Calculated properties

* LiKO (space group No. 64): r²SCAN crystallographic density D$_x$ 2.36 g/cc, atomisation energy per atom 3.32 eV per atom
* ZrTe$_3$ (zirconium tritelluride) (space group No. 11): r2SCAN+rVV10 interlayer slip barrier per unit area 2.39 meV Å⁻², sliding barrier ΔE$_{slide}$ (larger value if there are two inequivalent gaps) 2.39 meV Å⁻²
* Cu$_2$La (space group No. 191): r²SCAN crystallographic density D$_x$ 7.13 g/cc, E$_{compound}$ − E$_{competing}$ phases -45 meV per atom, atomisation energy per atom 4.10 eV per atom, electronic DOS g(E$_F$) 0.58 per eV per atom
* half-Heusler PdMgSb (110) surface (space group No. 216): r²SCAN surface energy γ 0.96 J/m2
* USb2O6 (space group C2/m): r2SCAN+rVV10 magnetic moment 0.00 μB/atom
* barium lutetium indium oxide BaLuInO₄ (space group No. 62): HSE06 theoretical minimum direct energy gap 4.34 eV
* 33.5 nm As-doped Si (3×10²⁰ cm⁻³) on B-doped Si (5×10¹⁸ cm⁻³) after annealing at 1250 °C for 0.005 s with 5 times the interstitial concentration: VASP (r2SCAN) with the Fermi model junction movement during drive-in 8.60 nm, sheet resistivity 170 Ω/sq, profile slope at x$_j$ 1.74 nm/decade, active dopant conc. (surface) 22.2 10¹⁹ cm⁻³
* GaP with 32% GaAs, doped with 10^19.3 cm⁻³ Be, grown at 1000 °C with anion share 0.5 and 10^−1 bar of hydrogen, annealed at 550 °C: our DFT code (r2SCAN) log10 of the hole concentration in cm⁻³ 19.30, acceptor ionization energy 0.0331 eV, chemical potential excess over saturation -0.634 eV